First-principles data

Q: What does HSE06 give for tetragonal lanthanum neodymium tin oxide LaNd<sub>2</sub>SnO in No. 123 (+1% biaxial strain in the (001) plane) (remark: doubtful: the run may have ended in a false, metastable or unconverged electronic or spin state)?
A: The density of electronic states g(E) within roughly 0.2 eV on either side of the Fermi level is 0.795 states/eV per atom, the spin polarisation of the electronic states near the Fermi level is 45.49 %, the largest local magnetic moment (spin contribution) is 3.165 μ_B and the ΔE vs. the undeformed cell is 48.47 meV per atom.

Q: What does r2SCAN+rVV10 give for Be2BO3H in R-3c (+3% biaxial strain in the (0001) plane)?
A: The effective mass of electrons is 1.46 m_0.

Q: What does PBEsol give for tetragonal PbGeAs<sub>2</sub> in No. 115?
A: The formation energy per atom is 0.23 eV atom⁻¹.

Q: What does HSE06 give for tetragonal Sn<sub>2</sub>Si<sub>5</sub>C in No. 82 (+1.2% biaxial strain in the (001) plane)?
A: The calculated minimum direct band gap is 0.841 eV.